{"formula": "cubic SrTiO3 (Pm-3m) with Ce on 6.25% of the Sr sites (1.0×10²¹ cm⁻³)", "case": "periodic array of neutral dopants, at the undoped r2SCAN lattice, no spin-orbit coupling", "xc": "r2SCAN", "remark": "not checked against measurements; forms that distort the whole host were lower", "mean energy of the lowest majority-spin Ce f level in the conduction band (above the valence band edge) [eV]": 2.93, "bottom of the lowest majority-spin Ce f level in the conduction band (above the valence band edge) [eV]": 2.91, "top of the lowest majority-spin Ce f level in the conduction band (above the valence band edge) [eV]": 2.95, "filling of the lowest majority-spin Ce f level in the conduction band [%]": 0.0, "share on Ce of the lowest majority-spin Ce f level in the conduction band [%]": 94}
{"formula": "Zn2SnO4 (P4122) doped with Ce on 3.12% of the Zn sites (7.7×10²⁰ cm⁻³)", "case": "periodic neutral impurity centers, 4 O in the first coordination shell, pristine r2SCAN lattice vectors, non-SOC calculation", "xc": "r2SCAN", "remark": "not checked against measurements; the relaxation didn't fully converge", "mean energy of the lowest majority-spin Ce f level in the conduction band (above the valence band edge) [eV]": 2.79, "bottom of the lowest majority-spin Ce f level in the conduction band (above the valence band edge) [eV]": 2.78, "top of the lowest majority-spin Ce f level in the conduction band (above the valence band edge) [eV]": 2.79, "filling of the lowest majority-spin Ce f level in the conduction band [%]": 95, "share on Ce of the lowest majority-spin Ce f level in the conduction band [%]": 97}